Calculated properties

La₇Lu (space group P6₃/mmc)
functional: DFT-PBEsol
fully quasi-harmonic average linear thermal expansivity at room temperature using the PBEsol functional: 8.0 ×10⁻⁶ K⁻¹
fraction of the positive thermal expansion canceled by negative-Grüneisen modes at room temperature (PBEsol): 7 %

Li₂Ga₂TeSe₃ (space group C2)
functional: r2SCAN+rVV10
ΔHf: -1.0 eV per atom